{"formula": "ordered Cd0.5Zn0.5Se", "sg": "Pnma", "case": "(001) surface plane, Se-terminated, with Cd beneath", "xc": "r2SCAN+rVV10", "out-of-plane displacement of outer selenium atoms (positive away from the slab centre) [Å]": 0.09}
{"formula": "Ni4GdP2", "sg": "P42/mnm", "case": "(100) surface plane, terminated by half a plane of Gd, with Ni beneath", "xc": "r2SCAN", "out-of-plane displacement of outer gadolinium atoms (positive away from the slab centre) [Å]": -0.14}